| Compound | Symmetry | Case | Theory | Remark | Result |
|---|---|---|---|---|---|
| cubic Zn₄SnSiO₈ | F4̄3m | - | PBE | - | density 5.731 g/cm³; mean distance to the nearest neighbour 1.901 Å; lattice constant a 8.534 Å; mean distance from the Zn site to its 6 nearest neighbours 2.145 Å |
| monoclinic Co₂Ni₂GeSi₃ | Pm | -0.5% biaxial strain in the (001) plane | PBE | - | volume 12.4 Å³/atom |
| K2NiF4-type Sr₂SnO₄ | I4/mmm | -1.6% biaxial strain in the (110) plane | mBJ | doubtful | hole mass (harmonic mean over directions) 1.764 m_e |
| gamma-InSe | - | -1% uniaxial strain along [11-20] | PBE+D3(BJ) | - | volume 29.2 Å³/atom |
| monoclinic TaNb₃N₄ | C2 | - | PBEsol | doubtful | hole mass (harmonic mean over directions) 0.816 m_e |
| trigonal AlBN₂ | P3m1 | -3% uniaxial strain along [11-20], other dimensions held | PET-MAD-S 1.6 (machine-learned potential) | - | energy relative to the unstrained cell 11.36 meV/atom; uniaxial stress, positive in tension -15.35 GPa |
| Ca2FeTaO6 | I4/m | - | PBE | not the ground state | density 5.658 g/cm³; mean distance to the nearest neighbour 2.084 Å; lattice constant a 5.518 Å; lattice constant c 7.961 Å; mean distance from the Fe site to its 6 nearest neighbours 2.025 Å |
| monoclinic HfTi₃N₄ | C2/m | -1.2% biaxial strain in the (100) plane | SevenNet-0 (machine-learned potential) | - | volume 10.1 Å³/atom |